Compound & Symmetry & Case & Method & Remark & Formation energy [eV/atom] & expt. \\
\hline
wurtzite MgSe & P63mc & - & PBE+D3(BJ) & doubtful: it includes the strain energy of another functional's geometry & -1.23 & MgSe (phase not stated): formation enthalpy -65.2 kcal/mol, or -1.41 eV/atom (298 K) \\
HgZn3S4 & P3m1, no. 156 & - & DFT (PBEsol) & - & -0.63 & - \\
tistarite (Ti2O3) & - & - & DFT (PBE) & - & -2.90 & formation enthalpy -1520.9 kJ/mol (β, 298 K) \\
NbSe2 & P63/mmc & - & DFT-LDA & doubtful: it includes the strain energy of another functional's geometry & -0.90 & - \\
LaB6 & Pm-3m, no. 221 & - & r²SCAN+rVV10 & doubtful: it includes the strain energy of another functional's geometry & -0.63 & formation enthalpy -400 kJ/mol (cubic hexaboride) \\
CeZr3O8 & Pm-3m, no. 221 & - & MACE-MPA-0 (machine-learned potential) & - & -3.48 & - \\
ScGa3O6 & R3 & - & DFT-LDA & doubtful: it includes the strain energy of another functional's geometry & -2.59 & - \\
La4Al3GaO12 & R-3, no. 148 & - & MACE-MPA-0 (machine-learned potential) & - & -3.31 & - \\
Mo3WS4Se4 & R3m, no. 160 & - & PBE+D3(BJ) & - & -0.83 & - \\
BaSrTi2O6 & Amm2, no. 38 & - & r2SCAN meta-GGA & - & -3.45 & - \\
PbSiGe2 & R3m, no. 160 & - & r²SCAN+SOC & doubtful: it includes the strain energy of another functional's geometry & 0.23 & - \\
Hf3Zr2S10 & C2/m, no. 12 & - & PET-MAD-S 1.6+D3(BJ) (machine-learned potential) & - & -1.90 & - \\
W3MoS6O2 & Cm, no. 8 & - & DFT-LDA & doubtful: it includes the strain energy of another functional's geometry & -1.38 & - \\
Ga4As3P & P-43m, no. 215 & - & PET-MAD-S 1.6 (machine-learned potential) & - & -0.46 & - \\
Li2TiGeO5 & P4/nmm, no. 129 & - & DFT-LDA & doubtful: it includes the strain energy of another functional's geometry & -2.63 & - \\
CsRb5O6 & Imm2, no. 44 & - & PBE+D3(BJ) & - & -1.09 & - \\
InGaAl2P3As & Ima2, no. 46 & - & DFT (PBEsol) & doubtful: it includes the strain energy of another functional's geometry & -0.39 & - \\
Ge2SeTe & P2_1/m, no. 11 & free-standing 2D crystal, 1 layer & DFT-LDA & - & -0.05 & - \\
Pt4RuIrNi2Si8 & Cm, no. 8 & - & r2SCAN meta-GGA & doubtful: it includes the strain energy of another functional's geometry & -0.66 & - \\
Si2GeC & P63mc & - & DFT (PBE) & - & 0.36 & - \\
Lu2AlGaB8 & Amm2, no. 38 & - & DFT (PBEsol) & - & -0.42 & - \\
HfZrTi2Si4 & Pm, no. 6 & - & r2SCAN meta-GGA & doubtful: it includes the strain energy of another functional's geometry & -0.83 & - \\
akimotoite (MgSiO3) & R-3 & - & SevenNet-0 (machine-learned potential) & - & -2.73 & formation enthalpy -1509 kJ/mol (akimotoite, 298 K) \\
MgAg & R-3m, no. 166 & - & BLYP & doubtful: it includes the strain energy of another functional's geometry & -0.09 & MgAg (Pm-3m): formation enthalpy -37 kJ/mol, or -0.19 eV/atom \\
Ga3AlN4 & P3m1 & - & DFT (PBEsol) & doubtful: it includes the strain energy of another functional's geometry & -0.84 & - \\
beta-Ge3N4 & P6_3/m, no. 176 & - & SevenNet-l3i5 (machine-learned potential) & - & -0.09 & Ge3N4 (phase not stated): formation enthalpy -15.1 kcal/mol (298 K) \\
Bi2ScIn3Sb2Te12 & - & sheet & PET-MAD-S 1.6 (machine-learned potential) & - & -0.42 & - \\
TaNb2P3 & Cc, no. 9 & - & PET-OMAD-S (machine-learned potential) & - & -1.08 & - \\
Sb2TaNbS8 & - & free-standing 2D crystal & DFT (PBE) & - & -0.62 & - \\
GeTiO4 & P-42_1m, no. 113 & - & DFT (PBE) & - & -2.27 & - \\
ScTaC2 & R-3m, no. 166 & - & PET-MAD-S 1.6 (machine-learned potential) & - & -0.84 & - \\
NiAs-type MoN & P6_3/mmc, no. 194 & - & MACE-MPA-0 (machine-learned potential) & - & -0.19 & MoN (phase not stated): formation enthalpy -70 kJ/mol, or -0.363 eV/atom \\